Simulation summary

Formula & Symmetry & System & Method & Remark & Result \\
\hline
single Co adatom on a single pseudomorphic layer of Pd on Ru(0001) & - & - & r2SCAN+rVV10 & the added element's arrangement is assumed & distance to the closest Pd atom at the energetically most favorable site 2.42 Å; vertical distance above the outermost atom of the clean surface, at the minimum-energy site 1.90 Å; net Bader charge at the lowest-energy adsorption site 0.45 e; adatom spin moment magnitude (Hirshfeld) at the preferred adsorption site 2.51 Bohr magnetons; ΔE(hcp − fcc) -0.002 eV \\
Cu & No. 225 & brittle cleavage along a (111) sheet of V solutes occupying Cu lattice sites, 1 V per 4 primitive in-plane unit cells (planar density 4.52 × 10¹⁴ cm⁻²), electrically neutral cell, fracture plane between layers initially 2.06 Å apart & r2SCAN+rVV10 on r2SCAN geometries & not checked against measurements & Griffith work of fracture after relaxation (both fracture surfaces together) 3.75 J/m^2 \\
gaseous pyrrolidine⁺ & - & doublet, cation of: pyrrolidine & ωB97X-D3(BJ) & - & shortest bond distance r(C–H) 1.098 Å; longest C–H bond length 1.113 Å; minimum bond length d$_{min}$(C–C) 1.532 Å; d$_{max}$(C–C bond) 1.537 Å; bond length between C and N 1.442 Å; bond length between N and H 1.020 Å \\
pseudomorphic Rh/Pd(111) & - & 2 ML & r2SCAN+rVV10 & the program warned about an electronic state; the slab's magnetism may be an artefact & work function 5.02 eV; shortest interfacial bond length to substrate Pd 2.73 Å; mean Bader charge per first-layer atom 0.08 e; absolute Hirshfeld spin moment per atom of the top layer 1.26 Bohr magnetons; d-band center (ε$_{d}$) of the topmost layer relative to E$_{F}$ -1.83 eV \\
AlSb & F-43m & H on Sb's site, charge -2, H relaxed off the site, like an interstitial beside a vacancy, no free-carrier scattering & r2SCAN + T-matrix and Boltzmann transport & this method missed its lab check on dopants that give free carriers; the defect's scattering is probably a little low; rough, as it's largely extrapolated to long waves; rough, as an atom is too loosely held to be harmonic & lattice thermal conductivity (LTC) with 1 × 10^21 defects/cm^3 at T = 300 K 1.95 W/(m K) \\
α-cristobalite SiO$_{2}$(101) slab bearing 4.9 single silanols (≡Si-OH) per square nanometer of surface & - & band of the symmetric C-H stretch of CH2 bonded to C and Si (one mode per cell) at the reacting site after the step O-H* + Si(nPr)(OMe)3 → O-Si(nPr)(OMe)2* + MeOH, 1.6 nm² supercell & rev-vdW-DF2 & the product may have lower forms & average interatomic distance in the bonds that stretch 1.107 Å \\
adsorbed rhodium cluster of 4 atoms on single-layer MoS$_{2}$ & - & putative global minimum, unreacted with the surface & r2SCAN+rVV10 & this method missed its lab check & E$_{b}$ = [n E$_{adatom}$/slab − E$_{cluster}$/slab − (n − 1) E$_{slab}$]/n 0.69 eV; formation energy per atom with respect to bulk metal 2.12 eV; cohesive energy per atom of the adsorbed cluster, including its bonding to the surface, vs. free atoms (positive = bound) 3.67 eV; energy to split into supported clusters of 2 and 2 atoms 1.43 eV \\
pristine TiN (100) facet & - & C atom (in C5H5Ru; bonded to H, 2 C and Ru; one of 5 alike) of the adsorbed product of the step RuCp2 → Ru(C5H5)* + C5H5*, surface concentration Γ = 0.86 nm⁻² & r2SCAN+rVV10 & the product may have lower forms & C-H bond distance 1.08 Å; shortest C-C bond distance 1.42 Å; longest C-C bond distance 1.43 Å; C-Ru bond distance 2.25 Å; height along the surface normal, measured from the adsorbate-free slab's topmost heavy atom 3.6 Å \\
tetragonal (P42/nmc) ZrO$_{2}$:Gd with Gd at a cation-site fraction of 6.25% and compensating V_O at an O-site fraction of 1.56% & - & epitaxially strained to the (001) plane of the polar phase at -2% biaxial strain, in its own lowest-energy orientation, single Zr$_{30}$Gd$_{2}$O$_{63}$ SQS & r2SCAN+rVV10 & this method missed its lab check & ⟨ε^S⟩, static relative permittivity 34.6; out-of-plane static permittivity at fixed strain, fourfold axis in plane 42.3; smallest principal component of the clamped static dielectric tensor 21.5; intermediate principal value of the clamped static dielectric tensor 38.5; maximum principal value of the clamped static dielectric tensor (constant strain) 43.8 \\
amorphous gallium zinc oxide with an atomic Ga:Zn ratio of 1:2 & - & Ga atom (bonded to 4 O; 3.68 Å from the defect) at an O vacancy holding two H (charge +2; as one H on metal and a hydroxyl; the missing O was bonded to 2 Ga and 1 Zn; nearest metals Ga at 1.8 Å, Ga at 1.9 Å, Zn at 2.3 Å, Zn at 2.7 Å and Zn at 3.6 Å) & LAK on r2SCAN geometries & such values missed their lab check; a learned potential made the glass & C_Q(⁷¹Ga) 14.0 MHz \\
HCl-modified Si(100) (0.8 HCl nm⁻² added to the bare p(2×2) buckled-dimer surface) & - & recoil ejection of SiCl from the surface, T = 0 K, supercell area 1.18 nm², one trajectory following a 9.184 eV outward normal recoil of the whole SiCl species, with its Si atom 1.94 Å deeper than the topmost atom and 3 Si–Si bonds to the surface & r2SCAN molecular dynamics & - & net potential-energy increase ΔE$_{p}$ after 126.62 fs 6.91 eV; net potential-energy increase ΔE$_{p}$ after 170.62 fs 7.16 eV; net potential-energy increase ΔE$_{p}$ after 234.42 fs 7.58 eV \\
single Cl-for-O substitution in an amorphous oxide with cation composition In:Ga:Zn = 2:1:1 & - & O site, first shell in the undefected cell: 2 Zn at 1.99, 2.02 Å + 2 In at 2.15, 2.17 Å & HISS & a learned potential made the glass; not checked against measurements; one site in one model & energy of reaction of ½Cl$_{2}$ with the oxygen vacancy of charge 0 to give a filled site of charge +1 (Fermi level at the bottom of the conduction band, negative if energetically favourable) -2.04 eV; energy of reaction of ½Cl$_{2}$ with the oxygen vacancy of charge +2 to give a filled site of charge +1 (Fermi level at the bottom of the conduction band, negative if energetically favourable) -3.34 eV \\
InGaZnO$_{4}$ in the amorphous state & - & In atom (bonded to 6 O; 3.96 Å from the defect) at an O vacancy holding one H (charge -1; as H on metal; the missing O was bonded to 1 In, 1 Ga and 1 Zn; nearest metals Ga at 1.4 Å, In at 1.7 Å, Zn at 2.2 Å, Zn at 3.3 Å and In at 3.5 Å) & r2SCAN meta-GGA & such values missed their lab check, which had only other elements; a learned potential made the glass; metals trap two of the electrons, and in HSE06 such forms are almost never as stable as charge +1 & ¹¹⁵In NMR quadrupolar coupling parameter C_Q -146 MHz; η (EFG) 0.74 \\
NiSi & No. 62 & Na diffusion by exchange with a vacancy, Si sublattice, paired with V_Si, lattice parameters b < a < c & RPBE on r2SCAN geometries & not checked against measurements; activation energies built on it missed their lab check & migration energy along [010] 1.34 eV; E$_{m}$ (3D), upper bound 1.59 eV; E$_{saddle}$,max (solute hops) − E$_{min}$ (solute–vacancy pair) 0.13 eV \\
CoAl & No. 221 & under uniaxial tension along [111], all other stress components relaxed & r2SCAN meta-GGA & run without spin, though a magnetic state lies lower at the highest stress & Co-Al bond length (most elongated bond of this type) under a tensile strain of 27.5% 3.114 Å; Co-Al bond length (most elongated bond of this type) under a tensile strain of 30% 3.175 Å; Co-Al bond length (most elongated bond of this type) under a tensile strain of 32.5% 3.236 Å \\
gas-phase reaction CuCp(PMe3) → CuCp + PMe3 & - & - & r2SCAN-D4//PBE0-D3(BJ) & this method missed its lab check & reaction enthalpy for bond cleavage at 298 K 255.0 kJ mol⁻¹ \\
InN & - & P substituting for In (P$_{In}$), defect charge +2, conc. 1E20 cm-3, w/o free-carrier scattering, directional avg. & HSE06 (partly with r2SCAN force constants) + T-matrix and Boltzmann transport & the same calculation in r2SCAN missed its lab check on dopants that give free carriers & lattice thermal conductivity κ$_{L}$ at 300 K in the mass-only approximation for defect scattering 79.5 W/(m K) \\
MgCl$_{2}$(10$\bar{1}$4) slab & - & reaction Mg(PMe3)* + 2 Cl* → Mg vacancy + MgCl2(PMe3)(g) at a top Mg atom (originally bonded to 5 Cl), surface unit cell of 1.56 nm² & HSE06-D3(BJ)//r2SCAN+rVV10 & not checked against measurements & etch product desorption energy 3.48 eV \\
aqueous cleavage of the Si-N bond of Si(NH2)3-NH2 (a cluster model of silicon nitride) by water (helped by acetic acid) & - & with 3 extra explicit water molecules and 1 M etchant, via an associative route & r2SCAN-D4/SMD//B3LYP-D4 & this method missed its lab check & relative Gibbs energy of intermediate 4 (adduct, 25 °C, separated reactants taken as zero) -72.4 kJ mol⁻¹; ΔG(INT5, adduct) at 25 °C relative to separated reactants -75.4 kJ mol⁻¹; ΔG‡ of TS4 (Si–N bond scission) measured from the separated reactants at 25 °C -38.4 kJ mol⁻¹; Gibbs free energy of the product complex relative to the separated reactants at 25 °C -113.9 kJ mol⁻¹ \\
elementary step CH$_{3}$NH$_{2}$* + * → CH$_{3}$NH* + H* on tetragonal WSi$_{2}$(112) with Si termination & - & - & r2SCAN+rVV10//rev-vdW-DF2 & not checked against measurements & Δ$_{r}$E for separately adsorbed species -0.58 eV \\
aqueous acid attack by H$_{3}$O⁺ on cluster-modeled SiO$_{2}$ (SiF$_{3}$-OSiF$_{3}$) with hydrolytic Si-O bond rupture & - & extra explicit waters: 3, etchant: 1 M, mechanism: associative, path: alternative to the lowest found & ωB97M-V/C-PCM//B3LYP-D4 & this method missed its lab check; the vibrations don't confirm a saddle; probably too high, as the hydronium must stay beside the bond & Δ‡G at 25 °C (greatest increase from the reactants or any preceding local minimum) 99.5 kJ mol⁻¹ \\
solid Ta(C9H20N3)(NMe2)4 (C9H20N3 has SMILES CCN=C([N-]C(C)(C)C)N(C)C) & - & molecular crystal, space group P21/c, 4 formula units per primitive cell & r2SCAN+rVV10//rev-vdW-DF2 & the same calculation in rev-vdW-DF2 missed its lab check on differences between like compounds & energy of sublimation in the static-lattice approximation 132.5 kJ mol⁻¹; heat of sublimation at 298 K 129.7 kJ mol⁻¹ \\
reaction Ir(chd)* → Ir(cyclo[CH2CHCHCHCHCH])* + H* on Ir(211) & - & chd: 1,3-cyclohexadiene & optB88-vdW//rev-vdW-DF2 & the same calculation in rev-vdW-DF2 missed its lab check; the barrier may be far too high, as the path may not begin at the reactant's lowest pose & activation barrier relative to the adsorbed reactant 0.83 eV \\
gaseous Nb(NMe2)3 & - & name: tris(dimethylamido)niobium & ωB97M-V//ωB97X-D3(BJ) & - & relative electronic energy of the singlet (triplet = 0) 0.15 eV \\
ScPt2Sn & Fm-3m & r2SCAN structure & r2SCAN+SOC + Boltzmann transport with a constant mean free path & the same calculation in r2SCAN missed its lab check; the lattice has imaginary phonons at 295 K in one or more functionals & n$_{H}$(295 K) from the magnitude of the mean Hall coefficient 93.5 ×10²² cm⁻³; μ$_{Hall}$/ℓ (T = 295 K, MFP ℓ in nm) 0.0624 cm² V⁻¹ s⁻¹ \\
sapphire (Al$_{2}$O$_{3}$) & - & Zr substituting for Al (Zr$_{Al}$), charge -1, spin 1, about C3 symmetry, nucleus: Zr with 6 O at 2.12 to 2.23 Å, part of the defect and with the most spin & r2SCAN on HSE06 geometries & hardly checked against measurements for such a metal; much of the isotropic part may be the PAW potential's error; the isotropic part is numerically unsure by about 3 MHz; the orbital term is left out, and may be large; the isotropic part lacks core polarization; in a test radical the isotropic part was over 25% off the all-electron value & isotropic hyperfine parameter a for zirconium-91 136 MHz \\
CH$_{2}$N adsorbed on the Si-terminated Mo$_{5}$Si$_{3}$(110) surface & - & - & rev-vdW-DF2 & this method missed its lab check & formation energy relative to CH$_{4}$(g), NH$_{3}$(g) and H$_{2}$(g) 0.60 eV \\
Al on the Ni site at the coincidence interface between NiAl(110) and O-terminated α-quartz SiO$_{2}$(0001) & - & substituting for Ni 1.3 Å from the interface plane, one antisite atom per 1.74 nm², matched at 15:8 surface cells, rotated by 30°, SiO$_{2}$ strained by 2.9% and 0.8% & r2SCAN meta-GGA & not checked against measurements; an idealized interface, with no sites tried inside the SiO2; the partner has distorted & solute segregation energy, referenced to a substitutional site in bulk NiAl (negative values favour segregation) -2.40 eV \\
regular As-As bond with added 2 H near the interface of Al2O3 on As-terminated In0.5Ga0.5As(001) & - & interface 1 (Al$_{2}$O$_{3}$ on the upper As-terminated In$_{0.5}$Ga$_{0.5}$As(001) face), 1.2 Å into the In$_{0.5}$Ga$_{0.5}$As & HSE06 hybrid DFT & one site in one model; one charge is only metastable; includes a wider rearrangement of the stack; this method missed its lab check & +2/+1 CTL relative to the In$_{0.5}$Ga$_{0.5}$As VBM 0.84 eV \\
Zr$_{6}$CuBi$_{2}$ & No. 189 & at the r2SCAN equilibrium geometry & HSE06 hybrid DFT & - & v$_{F}$ (Fermi-surface average) 3.69 ×10⁵ m/s \\
amorphous indium zinc oxide with an atomic In:Zn ratio of 1:3 & - & In atom (bonded to 6 O; 3.68 Å from the defect) at an O vacancy holding one H (charge +1; as H on metal; the missing O was bonded to 2 In and 2 Zn; nearest metals Zn at 1.8 Å, In at 2.2 Å, In at 2.4 Å, Zn at 2.6 Å and Zn at 3.0 Å) & HSE06 on r2SCAN geometries & such values missed their lab check, which had only other elements; a learned potential made the glass & ¹¹⁵In NMR quadrupolar coupling parameter C_Q 118 MHz \\
Ti & No. 194 & glide on (10$\bar{1}$0) with slip vector 1/3[$\bar{1}$2$\bar{1}$0], stretched by 3% perpendicular to the plane, with the work term for that constant stress included & LDA on r2SCAN geometries & not checked against measurements; the true top may lie between two points & unstable stacking-fault energy, relaxed only along the normal 165 mJ/m² \\